According to r2SCAN, of the electrons alone, at long wavelengths, SmAcBe$_2$O$_5$ in No. 5 has a birefringence of 0.058 and a refractive index of 2.011.